Cu3Se2Cl2 [P2/m, monoclinic]
functional: r2SCAN
magnetic moment per atom: 0.05 μB/atom

Rb2MgHf2Se6 [C2/m, monoclinic]
functional: r2SCAN+rVV10
theoretical energy band gap: 1.71 eV